Computed values

Calculations on gaseous V(NMe2)2⁺ (triplet, cation of: bis(dimethylamido)vanadium) with ωB97X-D3(BJ) yield a Hirshfeld charge on V of 0.62 e, a Hirshfeld partial charge on each N(CH3)2 ligand of 0.19 e, a Hirshfeld spin population on the V atom of 2.17 and a net Hirshfeld spin per N(CH3)2 fragment of -0.08.